DFT results

With rev-vdW-DF2, we obtain for a nanosheet of SnHfO3 (R-3) (1 layer) a hole effective mass (harmonic mean over directions) of 1.639 m₀. Calculations on SnPtS4 (P2/m) with r²SCAN+rVV10+SOC yield a hole effective mass (harmonic mean over directions) of 0.517 m₀. With DFT (PBEsol), we obtain for CuCd2ScS4 (I-42m) a hole effective mass (harmonic mean over directions) of 1.923 m₀ and a maximum zone-centre vibrational frequency of the computational cell of 343.8 1/cm. With DFT-LDA, we obtain for a nanosheet of WMoS2Te2 (Cm) (3 layers) a hole effective mass (harmonic mean over directions) of 1.906 m₀. Calculations on Cr2TaNbO8 (Imm2) with DFT (PBEsol) yield a hole effective mass (harmonic mean over directions) of 1.725 m₀, a maximum atom-resolved spin moment of 2.292 μ_B and an excess enthalpy over a mechanical mixture of I41md CrTaO4 and I41md CrNbO4 of 0.197 meV atom⁻¹. With DFT (PBEsol), we obtain for Cu2InAlO4 (C2/m) (remark: doubtful) a hole effective mass (harmonic mean over directions) of 2.953 m₀. With PBE+D3(BJ), we obtain for In4Te2SeS (Pm) a hole effective mass (harmonic mean over directions) of 0.190 m₀. With DFT (PBEsol), we obtain for Mg4SnSi3N8 (P3m1) (remark: doubtful) a hole effective mass (harmonic mean over directions) of 0.852 m₀. Calculations on Be2BrCl3 (Cm) with DFT-LDA yield a hole effective mass (harmonic mean over directions) of 3.413 m₀. With DFT (PBE), we obtain for Cd5Se4Te (I-4m2) a hole effective mass (harmonic mean over directions) of 0.130 m₀, a G_Hill of 14.53 GPa, a VRH-averaged elastic modulus E of 39.17 GPa, an elastic modulus C11 of 67.43 GPa and an elastic modulus C12 of 25.04 GPa. Calculations on Sn2Ge6SeS7 (Cm) with DFT-LDA yield a hole effective mass (harmonic mean over directions) of 0.472 m₀. Calculations on MgCd2C3N6 (C2/m) with mBJ yield a hole effective mass (harmonic mean over directions) of 1.019 m₀. Calculations on K2ReI3Cl3 (Fmm2) with RPBE (remark: doubtful) yield a hole effective mass (harmonic mean over directions) of 2.228 m₀. With DFT (PBEsol), we obtain for Li3Ga2AlS6 (C2/m) (remark: doubtful) a hole effective mass (harmonic mean over directions) of 0.576 m₀. With rev-vdW-DF2, we obtain for SnPS3 (R-3) (remark: doubtful: differences from other cells or methods may come from unequal k-meshes, smearings or other settings) a hole effective mass (harmonic mean over directions) of 0.706 m₀. Calculations on BiSbAs2O10 (P-1) with DFT (PBEsol) (remark: doubtful) yield a hole effective mass (harmonic mean over directions) of 2.892 m₀.